Relaxed structures from a DFT study of As on Si's site next to Sc on Si's site in SiC (P63mc)

They can include metastable forms and reference structures, such as a clean host or a free molecule. Learned potentials proposed many of the starting structures, and made any amorphous part.

A periodic cell (AsC200ScSi198, charge +1, net moment 1 μB), relaxed in r2SCAN:
400
Lattice="15.3893 0 0 -7.6947 13.3275 0 0 0 20.1545" pbc="T T T"
Si 3.078 -0.001 -0.002
Si 13.847 2.664 0.019
Si -1.54 7.998 -0.002
Si -3.079 10.662 -0.002
C 3.078 0 1.89
C 6.154 0.001 1.888
C 9.23 -0.001 1.887
C 1.553 2.672 1.871
C 4.619 2.669 1.884
C 7.687 2.669 1.883
C 10.745 2.675 1.863
C 0.012 5.341 1.871
C 3.081 5.333 1.886
C 6.155 5.333 1.887
C 9.229 5.334 1.886
C 12.298 5.342 1.872
C -1.54 7.998 1.89
C 1.542 7.998 1.884
C 4.617 7.996 1.887
C 7.693 7.997 1.887
C 10.768 8 1.885
C -3.079 10.662 1.889
C -0.001 10.662 1.888
C 3.076 10.655 1.883
C 6.155 10.658 1.886
C 9.234 10.658 1.885
C 4.61 13.3 1.863
C 7.697 13.311 1.872
C 13.844 2.662 1.961
Si 0.051 1.745 2.508
Si 12.246 1.74 2.46
Si 3.088 1.777 2.515
Si 6.154 1.778 2.515
Si 9.216 1.776 2.509
Si 1.542 4.445 2.507
Si 4.619 4.444 2.516
Si 7.692 4.445 2.516
Si 10.768 4.449 2.508
Si -1.542 4.504 2.508
Si -3.085 7.117 2.518
Si 0.005 7.118 2.515
Si 3.08 7.11 2.516
Si 6.156 7.109 2.517
Si 9.232 7.111 2.517
Si -4.618 9.774 2.518
Si -1.54 9.775 2.518
Si 1.538 9.773 2.515
Si 4.617 9.771 2.516
Si 7.696 9.772 2.517
Si -6.152 12.429 2.518
Si -3.078 12.438 2.518
Si -0.004 12.437 2.517
Si 3.068 12.425 2.509
Si 6.158 12.433 2.508
C 11.999 1.598 4.306
C 0.197 1.674 4.346
C -1.531 4.665 4.346
C 3.124 1.778 4.415
C 6.159 1.776 4.412
C 9.186 1.771 4.408
C 1.545 4.447 4.41
C 4.622 4.446 4.415
C 7.694 4.447 4.415
C 10.775 4.445 4.41
C -3.097 7.142 4.416
C 0.023 7.149 4.415
C 3.083 7.112 4.415
C 6.157 7.11 4.415
C 9.232 7.112 4.415
C -4.615 9.775 4.414
C -1.539 9.779 4.414
C 1.539 9.778 4.412
C 4.62 9.772 4.415
C 7.696 9.772 4.415
C -6.136 12.406 4.416
C -3.074 12.437 4.414
C -0.007 12.436 4.414
C 3.048 12.402 4.408
C 6.159 12.442 4.41
Sc 13.786 2.628 4.838
Si 6.154 0 5.039
Si 1.581 2.657 5.002
Si 4.635 2.672 5.039
Si 7.673 2.677 5.044
Si 3.085 5.336 5.034
Si 6.157 5.337 5.039
Si 9.23 5.339 5.039
Si -3.08 5.373 5.034
Si 0.013 5.373 5.002
Si -4.625 8.011 5.04
Si -1.539 8.006 5.034
Si 1.553 8.01 5.039
Si 4.622 7.996 5.039
Si 7.694 7.997 5.039
Si -6.148 10.649 5.04
Si 3.076 10.639 5.044
Si -3.078 10.663 5.037
Si -0.001 10.662 5.039
Si 6.161 10.656 5.039
Si -7.66 13.306 5.034
Si -4.609 13.323 5.034
Si 1.526 13.321 5.039
Si 10.699 2.68 5.052
Si 4.592 13.258 5.052
C 3.083 0 6.926
C 6.157 0.001 6.928
C 9.233 0 6.927
C 1.576 2.648 6.913
C 4.623 2.667 6.93
C 7.692 2.669 6.931
C 10.766 2.666 6.932
C -3.08 5.337 6.93
C 3.08 5.333 6.929
C 6.157 5.333 6.929
C 9.234 5.333 6.929
C 0.003 5.373 6.913
C -4.619 8 6.931
C -1.537 8.002 6.926
C 1.543 8.002 6.93
C 4.618 7.998 6.929
C 7.695 7.998 6.929
C -6.154 10.66 6.931
C -3.077 10.663 6.927
C 0.001 10.663 6.928
C 3.079 10.66 6.931
C 6.157 10.662 6.929
C -7.691 13.324 6.93
C 4.613 13.323 6.932
C 13.815 2.646 7.024
Si 1.546 0.862 7.566
Si 4.621 0.888 7.562
Si 7.693 0.89 7.561
Si 10.768 0.886 7.564
Si 13.851 0.869 7.579
As -0.009 3.549 7.56
Si 3.105 3.564 7.568
Si 6.159 3.559 7.566
Si 9.226 3.56 7.567
Si 12.294 3.565 7.579
Si -1.559 6.24 7.566
Si 1.561 6.239 7.568
Si 4.623 6.224 7.562
Si 7.695 6.223 7.561
Si 10.768 6.226 7.563
Si -3.081 8.889 7.56
Si 0.001 8.89 7.561
Si 3.083 8.887 7.566
Si 6.158 8.885 7.561
Si 9.233 8.885 7.564
Si -4.615 11.547 7.56
Si 1.539 11.55 7.561
Si 4.617 11.542 7.567
Si 7.698 11.545 7.563
Si -1.539 11.551 7.56
C 1.538 0.888 9.458
C 4.617 0.889 9.456
C 7.695 0.89 9.455
C 10.774 0.89 9.457
C 13.851 0.874 9.472
C 0.01 3.561 9.507
C 3.081 3.556 9.458
C 6.156 3.556 9.458
C 9.231 3.556 9.459
C 12.298 3.563 9.472
C -1.54 6.22 9.458
C 1.542 6.222 9.458
C 4.618 6.221 9.456
C 7.695 6.221 9.456
C 10.771 6.223 9.458
C -3.078 8.886 9.455
C 0 8.886 9.456
C 3.079 8.886 9.458
C 6.156 8.885 9.456
C 9.233 8.886 9.458
C 4.616 11.548 9.459
C 7.696 11.549 9.458
C -4.616 11.551 9.455
C -1.539 11.552 9.454
C 1.54 11.551 9.455
Si 6.157 0 10.08
Si 9.233 0 10.081
Si 1.563 2.655 10.1
Si 4.623 2.664 10.083
Si 7.694 2.666 10.082
Si 10.765 2.667 10.088
Si 13.827 2.653 10.091
Si 3.083 5.335 10.086
Si 6.157 5.333 10.082
Si 9.232 5.334 10.082
Si 12.305 5.336 10.091
Si 0.002 5.358 10.1
Si -4.618 7.999 10.082
Si -1.54 8.003 10.082
Si 1.54 8.004 10.083
Si 4.619 7.998 10.082
Si 7.695 7.998 10.081
Si -6.154 10.661 10.082
Si -3.077 10.663 10.08
Si 0 10.664 10.08
Si 3.077 10.662 10.082
Si 6.157 10.66 10.082
Si -4.612 13.325 10.082
Si 4.613 13.321 10.089
Si 7.695 13.32 10.091
C 0.002 -0.001 11.974
C 3.078 0 11.969
C 6.156 0 11.967
C 9.233 0 11.969
C 12.309 -0.001 11.973
C -1.539 2.666 11.972
C 1.54 2.665 11.976
C 4.617 2.666 11.969
C 7.694 2.666 11.969
C 10.77 2.665 11.973
C -3.078 5.334 11.974
C 0 5.333 11.976
C 3.078 5.332 11.97
C 6.156 5.332 11.968
C 9.233 5.332 11.969
C -4.616 7.998 11.969
C -1.539 7.998 11.969
C 1.539 7.997 11.969
C 4.617 7.997 11.968
C 7.695 7.997 11.968
C -6.155 10.663 11.969
C -3.078 10.663 11.967
C 0 10.663 11.967
C 3.077 10.663 11.969
C 6.156 10.662 11.969
Si 0 1.775 12.604
Si 3.082 1.775 12.605
Si 6.156 1.777 12.6
Si 9.232 1.776 12.602
Si 12.308 1.776 12.604
Si -1.542 4.445 12.604
Si 1.541 4.445 12.605
Si 4.619 4.443 12.6
Si 7.694 4.443 12.599
Si 10.771 4.444 12.602
Si -3.079 7.111 12.603
Si -0.001 7.113 12.605
Si 3.079 7.11 12.6
Si 6.156 7.109 12.6
Si 9.233 7.11 12.599
Si -4.616 9.774 12.6
Si -1.539 9.776 12.6
Si 1.538 9.775 12.6
Si 4.617 9.774 12.599
Si 7.695 9.774 12.599
Si -6.154 12.438 12.603
Si -3.077 12.439 12.6
Si -0.001 12.439 12.599
Si 3.076 12.439 12.602
Si 6.155 12.438 12.602
C -0.001 1.778 14.496
C 3.077 1.777 14.496
C 6.155 1.777 14.493
C 9.233 1.777 14.495
C 12.311 1.778 14.496
C -1.539 4.443 14.496
C 1.538 4.443 14.496
C 4.617 4.443 14.493
C 7.694 4.443 14.493
C 10.772 4.443 14.495
C -3.078 7.109 14.496
C -0.001 7.109 14.496
C 3.077 7.109 14.493
C 6.155 7.109 14.493
C 9.233 7.109 14.493
C -4.617 9.774 14.493
C -1.539 9.774 14.494
C 1.538 9.774 14.493
C 4.616 9.774 14.493
C 7.695 9.774 14.493
C -6.156 12.439 14.496
C -3.078 12.439 14.494
C -0.001 12.439 14.493
C 3.077 12.439 14.495
C 6.155 12.439 14.495
Si -0.001 -0.001 15.118
Si 3.078 -0.001 15.118
Si 6.155 0 15.117
Si 9.232 0 15.117
Si 12.311 0 15.117
Si -1.54 2.666 15.119
Si 1.538 2.666 15.119
Si 4.617 2.666 15.117
Si 7.693 2.666 15.115
Si 10.771 2.667 15.117
Si -3.079 5.332 15.118
Si -0.001 5.331 15.119
Si 3.079 5.332 15.116
Si 6.156 5.332 15.115
Si 9.232 5.333 15.115
Si -4.618 7.998 15.116
Si -1.54 7.998 15.118
Si 1.539 7.998 15.117
Si 4.617 7.997 15.115
Si 7.694 7.997 15.115
Si -6.155 10.662 15.116
Si -3.078 10.662 15.117
Si -0.001 10.663 15.117
Si 3.077 10.662 15.115
Si 6.156 10.661 15.115
C -0.001 0 17.007
C 3.078 0 17.006
C 6.155 0 17.005
C 9.232 0 17.004
C 12.311 0 17.007
C -1.54 2.666 17.007
C 1.537 2.666 17.008
C 4.616 2.666 17.004
C 7.693 2.666 17.003
C 10.772 2.667 17.007
C -3.079 5.331 17.007
C -0.001 5.33 17.008
C 3.078 5.332 17.003
C 6.155 5.332 17.003
C 9.232 5.333 17.002
C -4.618 7.998 17.004
C -1.54 7.998 17.006
C 1.538 7.997 17.004
C 4.616 7.997 17.003
C 7.694 7.997 17.004
C -6.156 10.662 17.004
C -3.078 10.662 17.005
C -0.001 10.662 17.005
C 3.076 10.661 17.003
C 6.155 10.661 17.002
Si 1.539 0.888 17.634
Si 4.616 0.889 17.635
Si 7.693 0.889 17.633
Si 10.77 0.888 17.631
Si 13.85 0.891 17.637
Si -0.004 3.553 17.639
Si 3.079 3.556 17.632
Si 6.154 3.555 17.632
Si 9.23 3.557 17.629
Si 12.312 3.554 17.637
Si -1.54 6.222 17.634
Si 1.54 6.221 17.632
Si 4.617 6.22 17.633
Si 7.693 6.221 17.633
Si 10.769 6.221 17.631
Si -3.079 8.886 17.635
Si -0.001 8.886 17.635
Si 3.078 8.884 17.632
Si 6.155 8.884 17.633
Si 9.232 8.885 17.633
Si 1.538 11.55 17.633
Si 4.617 11.547 17.629
Si 7.694 11.548 17.631
Si -4.617 11.55 17.635
Si -1.54 11.551 17.635
C 1.539 0.888 19.529
C 4.616 0.889 19.531
C 7.693 0.889 19.53
C 10.77 0.888 19.526
C 13.849 0.89 19.538
C -0.005 3.552 19.542
C 3.08 3.557 19.525
C 6.154 3.556 19.527
C 9.226 3.558 19.522
C 12.312 3.553 19.538
C -1.54 6.221 19.529
C 1.542 6.221 19.525
C 4.617 6.22 19.529
C 7.692 6.221 19.529
C 10.767 6.222 19.525
C -3.079 8.885 19.531
C -0.001 8.885 19.531
C 3.078 8.884 19.527
C 6.155 8.883 19.529
C 9.232 8.885 19.528
C 1.538 11.55 19.53
C 4.616 11.543 19.522
C 7.694 11.546 19.525
C -4.618 11.55 19.531
C -1.54 11.551 19.531
Si 9.23 -0.001 20.148
Si 1.545 2.667 20.144
Si 4.617 2.667 20.149
Si 7.69 2.667 20.147
Si 10.761 2.669 20.133
Si 0.003 5.337 20.144
Si 3.079 5.333 20.149
Si 9.23 5.334 20.149
Si 12.305 5.337 20.144
Si 1.54 7.997 20.149
Si 3.076 10.658 20.147
Si 6.156 10.658 20.149
Si 4.614 13.317 20.133
Si 7.696 13.32 20.144
Si 6.154 0 20.152
Si 6.155 5.332 20.151
Si 4.617 7.996 20.151
Si 7.694 7.997 20.151
Si 10.77 7.998 20.15
Si -0.001 10.662 20.152
Si 9.233 10.66 20.15

A periodic cell (AsC200ScSi198), relaxed in r2SCAN:
400
Lattice="15.3893 0 0 -7.6947 13.3275 0 0 0 20.1545" pbc="T T T"
Si 3.077 0 0
Si 6.156 0.001 0
Si 9.234 0.001 0.001
Si 13.849 2.665 0.028
Si -1.54 7.996 0
Si -3.079 10.662 0
Si 0 10.662 0
C 3.078 -0.001 1.89
C 6.155 0.001 1.889
C 9.233 0 1.89
C 1.555 2.671 1.868
C 4.621 2.668 1.884
C 7.69 2.668 1.884
C 10.754 2.672 1.867
C 13.848 2.665 1.945
C 0.012 5.342 1.868
C 3.081 5.333 1.885
C 6.155 5.332 1.887
C 9.23 5.333 1.885
C 12.297 5.342 1.868
C -1.54 7.997 1.89
C 1.543 7.999 1.884
C 4.617 7.996 1.887
C 7.693 7.996 1.887
C 10.768 7.999 1.885
C -3.079 10.662 1.889
C 0 10.662 1.889
C 3.077 10.657 1.884
C 6.155 10.658 1.885
C 9.233 10.658 1.885
C 4.613 13.309 1.867
C 7.697 13.31 1.868
Si 0.044 1.749 2.507
Si 12.259 1.747 2.507
Si 3.087 1.779 2.516
Si 6.156 1.779 2.517
Si 9.225 1.78 2.52
Si 1.54 4.443 2.504
Si 4.618 4.443 2.516
Si 7.693 4.443 2.517
Si 10.771 4.443 2.511
Si -1.541 4.496 2.507
Si -3.085 7.113 2.519
Si 0.005 7.115 2.516
Si 3.079 7.109 2.516
Si 6.156 7.108 2.517
Si 9.232 7.109 2.517
Si -4.619 9.773 2.518
Si -1.539 9.775 2.519
Si 1.54 9.773 2.517
Si 4.616 9.773 2.517
Si 7.694 9.772 2.517
Si -6.155 12.431 2.519
Si -3.077 12.439 2.519
Si 0 12.439 2.52
Si 3.076 12.431 2.52
Si 6.155 12.438 2.511
C 0.206 1.656 4.333
C 12.092 1.651 4.329
C -1.541 4.682 4.333
C 3.126 1.777 4.416
C 6.155 1.777 4.414
C 9.186 1.778 4.416
C 1.539 4.443 4.408
C 4.62 4.445 4.415
C 7.691 4.445 4.415
C 10.773 4.442 4.41
C -3.102 7.147 4.416
C 3.081 7.11 4.415
C 6.156 7.108 4.414
C 9.23 7.11 4.415
C 0.024 7.15 4.416
C -4.617 9.774 4.414
C -1.539 9.779 4.415
C 1.538 9.774 4.414
C 4.617 9.77 4.415
C 7.694 9.77 4.415
C -6.135 12.399 4.416
C -3.074 12.437 4.415
C -0.005 12.437 4.415
C 3.055 12.397 4.416
C 6.155 12.44 4.41
Sc 13.836 2.658 4.895
Si 6.156 0 5.035
Si 1.576 2.646 4.993
Si 10.734 2.648 5.022
Si 4.635 2.667 5.036
Si 7.679 2.667 5.038
Si 3.08 5.333 5.031
Si 6.157 5.334 5.036
Si 9.234 5.331 5.034
Si -3.084 5.371 5.022
Si 0.001 5.374 4.993
Si -1.542 8.005 5.03
Si 1.55 8.012 5.036
Si 4.62 7.997 5.036
Si 7.693 7.996 5.036
Si 10.763 8.01 5.038
Si 3.071 10.648 5.038
Si 9.24 10.647 5.038
Si -3.079 10.662 5.035
Si 0 10.663 5.035
Si 6.156 10.663 5.034
Si -7.664 13.303 5.022
Si -4.611 13.321 5.03
Si 1.533 13.325 5.033
Si 4.582 13.303 5.022
C 3.082 -0.001 6.926
C 6.156 0.001 6.927
C 9.233 0 6.927
C 1.575 2.647 6.912
C 4.623 2.666 6.93
C 7.692 2.667 6.93
C 10.769 2.664 6.925
C -3.08 5.336 6.928
C 3.079 5.332 6.928
C 6.156 5.332 6.928
C 9.233 5.331 6.927
C 0.001 5.372 6.912
C -1.538 8.001 6.926
C 1.542 8.002 6.93
C 4.617 7.997 6.928
C 7.694 7.996 6.929
C 10.769 7.999 6.931
C -3.077 10.663 6.927
C 0.001 10.663 6.927
C 3.078 10.659 6.93
C 6.155 10.662 6.927
C 9.234 10.658 6.931
C -7.692 13.324 6.928
C 4.614 13.326 6.925
C 13.821 2.649 7.069
Si 1.543 0.861 7.563
Si 4.621 0.887 7.558
Si 7.696 0.889 7.557
Si 10.772 0.889 7.557
Si 13.847 0.867 7.58
As -0.006 3.551 7.571
Si 3.104 3.562 7.565
Si 6.161 3.556 7.562
Si 9.232 3.554 7.558
Si 12.291 3.563 7.58
Si -1.562 6.237 7.563
Si 1.559 6.239 7.565
Si 4.622 6.223 7.559
Si 7.696 6.22 7.558
Si 10.768 6.223 7.559
Si -3.081 8.888 7.557
Si 0 8.889 7.558
Si 3.082 8.889 7.562
Si 6.157 8.886 7.558
Si 9.232 8.884 7.562
Si -4.616 11.546 7.557
Si 4.615 11.55 7.558
Si 7.695 11.546 7.559
Si -1.538 11.551 7.557
Si 1.54 11.552 7.557
C 1.538 0.888 9.458
C 4.617 0.889 9.455
C 7.695 0.889 9.455
C 10.774 0.89 9.457
C 13.851 0.87 9.477
C 0.015 3.563 9.516
C 3.081 3.556 9.457
C 6.156 3.555 9.457
C 9.23 3.555 9.456
C 12.295 3.564 9.477
C -1.54 6.219 9.458
C 1.542 6.222 9.457
C 4.617 6.22 9.455
C 7.694 6.22 9.455
C 10.77 6.222 9.457
C -3.078 8.886 9.454
C 0 8.886 9.455
C 3.079 8.885 9.457
C 6.156 8.885 9.455
C 9.233 8.885 9.457
C 4.616 11.548 9.456
C 7.696 11.548 9.457
C -4.617 11.55 9.454
C -1.539 11.551 9.454
C 1.539 11.551 9.455
Si 6.158 0 10.078
Si 9.234 0.001 10.078
Si 1.564 2.654 10.101
Si 4.623 2.664 10.081
Si 7.695 2.665 10.079
Si 10.764 2.666 10.087
Si 13.827 2.652 10.088
Si 3.082 5.334 10.083
Si 6.157 5.332 10.079
Si 9.232 5.332 10.079
Si 12.304 5.335 10.09
Si 0.003 5.359 10.101
Si -4.618 7.998 10.079
Si -1.54 8.002 10.08
Si 1.54 8.004 10.081
Si 4.618 7.998 10.079
Si 7.694 7.997 10.078
Si -6.156 10.661 10.079
Si -3.077 10.663 10.078
Si 0 10.664 10.078
Si 3.077 10.663 10.079
Si 6.155 10.661 10.079
Si -4.613 13.324 10.08
Si 4.612 13.32 10.087
Si 7.694 13.319 10.09
C 3.078 0 11.969
C 6.156 0 11.967
C 9.233 0 11.968
C -1.539 2.666 11.972
C 1.542 2.664 11.978
C 4.617 2.665 11.968
C 7.694 2.665 11.968
C 10.769 2.664 11.974
C -3.078 5.335 11.975
C 0 5.334 11.978
C 3.078 5.331 11.969
C 6.156 5.332 11.967
C 9.233 5.331 11.968
C -4.617 7.997 11.968
C -1.539 7.998 11.969
C 1.538 7.997 11.968
C 4.617 7.997 11.967
C 7.694 7.997 11.967
C -6.155 10.662 11.968
C -3.078 10.662 11.967
C 0 10.663 11.967
C 3.077 10.662 11.968
C 6.156 10.662 11.968
C -7.692 13.326 11.975
C 4.614 13.326 11.974
Si -0.001 1.774 12.604
Si 3.082 1.774 12.605
Si 6.157 1.776 12.599
Si 9.232 1.776 12.602
Si 12.308 1.775 12.603
Si -1.542 4.444 12.604
Si 1.541 4.444 12.605
Si 4.619 4.443 12.599
Si 7.695 4.442 12.598
Si 10.771 4.443 12.602
Si -3.079 7.111 12.603
Si -0.001 7.114 12.605
Si 3.079 7.11 12.599
Si 6.156 7.109 12.598
Si 9.233 7.109 12.598
Si -4.617 9.774 12.598
Si -1.539 9.776 12.599
Si 1.539 9.776 12.599
Si 4.616 9.774 12.598
Si 7.695 9.773 12.598
Si -6.154 12.437 12.603
Si -3.077 12.438 12.599
Si 0 12.439 12.598
Si 3.076 12.439 12.602
Si 6.155 12.438 12.602
C 0 1.777 14.496
C 3.078 1.777 14.496
C 6.155 1.776 14.492
C 9.233 1.777 14.495
C 12.311 1.777 14.496
C -1.539 4.443 14.496
C 1.539 4.443 14.495
C 4.617 4.442 14.492
C 7.694 4.442 14.492
C 10.772 4.443 14.495
C -3.078 7.109 14.496
C -0.001 7.109 14.496
C 3.077 7.109 14.492
C 6.156 7.108 14.492
C 9.234 7.109 14.492
C -4.616 9.774 14.492
C -1.539 9.774 14.493
C 1.538 9.774 14.492
C 4.616 9.774 14.492
C 7.695 9.774 14.492
C -6.155 12.439 14.496
C -3.078 12.439 14.493
C -0.001 12.439 14.493
C 3.077 12.439 14.495
C 6.155 12.439 14.495
Si -0.001 -0.001 15.119
Si 3.079 -0.001 15.119
Si 6.156 0 15.117
Si 9.232 0 15.118
Si 12.311 0 15.119
Si -1.54 2.665 15.12
Si 1.539 2.666 15.12
Si 4.618 2.665 15.117
Si 7.694 2.665 15.116
Si 10.772 2.666 15.119
Si -3.079 5.331 15.119
Si 0 5.331 15.12
Si 3.079 5.332 15.116
Si 6.156 5.331 15.116
Si 9.232 5.332 15.115
Si -4.617 7.998 15.117
Si -1.54 7.998 15.119
Si 1.539 7.998 15.117
Si 4.617 7.997 15.116
Si 7.695 7.997 15.115
Si -6.155 10.661 15.117
Si -3.078 10.662 15.117
Si 0 10.663 15.117
Si 3.077 10.662 15.116
Si 6.156 10.661 15.115
C -0.001 0 17.006
C 3.078 0 17.005
C 6.155 0 17.005
C 9.232 0 17.005
C 12.312 0 17.006
C -1.539 2.666 17.006
C 1.538 2.666 17.007
C 4.617 2.665 17.003
C 7.693 2.665 17.003
C 10.772 2.666 17.006
C -3.079 5.331 17.006
C 0 5.331 17.007
C 3.079 5.332 17.002
C 6.155 5.331 17.003
C 9.232 5.332 17.001
C -4.617 7.998 17.003
C -1.539 7.998 17.005
C 1.539 7.998 17.003
C 4.617 7.997 17.003
C 7.694 7.997 17.003
C -6.155 10.662 17.003
C -3.078 10.662 17.005
C 0 10.662 17.005
C 3.077 10.662 17.003
C 6.155 10.661 17.001
Si 1.539 0.888 17.636
Si 4.617 0.889 17.636
Si 7.694 0.889 17.636
Si 10.771 0.888 17.636
Si 13.85 0.891 17.64
Si -0.003 3.553 17.641
Si 3.079 3.555 17.632
Si 6.156 3.555 17.634
Si 9.231 3.556 17.632
Si 12.313 3.553 17.64
Si -1.54 6.221 17.636
Si 1.541 6.221 17.632
Si 4.617 6.22 17.634
Si 7.694 6.22 17.634
Si 10.77 6.221 17.632
Si -3.079 8.885 17.636
Si 0 8.886 17.636
Si 3.078 8.885 17.634
Si 6.156 8.885 17.634
Si 9.233 8.885 17.634
Si 4.617 11.548 17.632
Si 7.694 11.548 17.632
Si -4.617 11.55 17.636
Si -1.539 11.551 17.637
Si 1.539 11.551 17.636
C 1.54 0.888 19.527
C 4.617 0.889 19.531
C 7.694 0.889 19.531
C 10.771 0.888 19.527
C 13.85 0.891 19.537
C -0.003 3.553 19.537
C 3.082 3.557 19.523
C 6.155 3.555 19.527
C 9.228 3.557 19.522
C 12.313 3.553 19.537
C -1.54 6.221 19.527
C 1.543 6.222 19.523
C 4.618 6.22 19.528
C 7.693 6.221 19.528
C 10.767 6.222 19.523
C -3.079 8.885 19.531
C 0 8.885 19.531
C 3.079 8.884 19.527
C 6.155 8.884 19.528
C 9.232 8.885 19.528
C 4.617 11.545 19.522
C 7.694 11.545 19.523
C -4.617 11.55 19.531
C -1.539 11.551 19.532
C 1.539 11.55 19.531
Si 1.545 2.668 20.145
Si 10.765 2.668 20.146
Si 0.005 5.335 20.145
Si 3.08 5.332 20.15
Si 12.305 5.335 20.146
Si 4.615 13.32 20.146
Si 7.695 13.32 20.146
Si 4.618 2.667 20.151
Si 7.693 2.667 20.151
Si 6.156 5.332 20.152
Si 9.231 5.332 20.151
Si 1.541 7.997 20.151
Si 4.617 7.997 20.152
Si 7.694 7.996 20.152
Si 10.77 7.997 20.152
Si 3.078 10.66 20.151
Si 6.155 10.66 20.151
Si 9.232 10.66 20.152
